α-quartz SiO2 (space group P3221), C on Si's site next to Sn on Si's site, charge 0, C1 symmetry, local vibrational mode: the highest of 5, in a phonon gap; PBEsol at r2SCAN's lattice (remark: its lab check passed, but had no case like this; the structure may be metastable in r2SCAN); harmonic wavenumber: 998 cm-1
Si(110):H with one H on every atop site, band of the antisymmetric Si-C stretch of CH3 bonded to Si (mixed with the rock of CH3 bonded to Si; one mode per cell) at the reacting site after the step Si-H* + SiMe3(NMe2) → Si-SiMe3* + HNMe2, 1.3 nm² supercell; r2SCAN+rVV10 (remark: the product may have lower forms); harmonic wavenumber: 688 cm-1; harmonic wavenumber with D in place of H: 547 cm-1